Within PET-OMAD-S (machine-learned potential), YMoN2 (R-3m) is found to have a G_H of 130.2 GPa, a VRH Young's modulus of 329.4 GPa, a second-order elastic constant C11 of 390.9 GPa, a second-order elastic constant C12 of 146.2 GPa, a second-order elastic constant C13 of 162.7 GPa and a second-order elastic constant C33 of 372.5 GPa. Within PET-OMAD-S (machine-learned potential), Pd5Hg (P4/mmm) is found to have a formation energy per atom of -0.07 eV per atom. Within DFT-PBEsol, LaPtSi2 (Cmcm) is found to have a θ_D from elastic constants of 321.5 K. Within PBEsol+D3, Sn3Pb2Si3 (P3m1) (at p = 3 GPa) is found to have a cell volume per atom of 28.7 Å³/atom.